w-GaN:B with B at 4.17% of cation sites, (0001) film at -3% biaxial strain, one quasi-random Ga46B2N48 cell, single domain
functional: r²SCAN+rVV10
remark: not checked against measurements
e33: 0.39 C m⁻²
e31: -0.71 C m⁻²
e15: -0.46 C m⁻²
thin-film piezoelectric stress constant e31,f (clamped): -0.80 C m⁻²

amorphous InGaZnO4 of low density (4.75 g/cm³), Ga atom (bonded to 4 O; 2.85 Å from the defect) at interstitial H (charge -1; as a hydroxyl; nearest metals In at 2.7 Å, In at 2.8 Å, In at 2.8 Å, Ga at 2.8 Å and Ga at 2.9 Å)
functional: DFT (r2SCAN)
remark: such values missed their lab check; a learned potential made the glass; it may ionize in a larger cell; metals trap two of the electrons, and in HSE06 such forms are almost never as stable as charge +1; includes a lasting rearrangement of the glass
⁷¹Ga QCC (C_Q): -10.4 MHz
EFG asymmetry parameter η: 0.78